First-principles data

K2P3 (Fddd), substitutional strontium impurity at the potassium site (8-fold site), 1/16 substitution; r2SCAN; energy of substitution -0.11 eV